* Co8SnGe (C2/m): BEEF-vdW average DOS within approximately ±0.2 eV of the Fermi level 0.966 states/eV per atom, spin polarization P close to the Fermi level -54.58 %, largest on-site spin moment 1.479 Bohr magnetons
* BaIrSiO6 (No. 149), -2% uniaxial strain along [11-20]: r2SCAN volume per atom 13.8 A^3/atom
* Cs2ZnF5 (No. 123): optB88-vdW volume per atom 21.0 A^3/atom
* Bi2S2Se (No. 166): CAM-B3LYP calculated min. direct gap 4.202 eV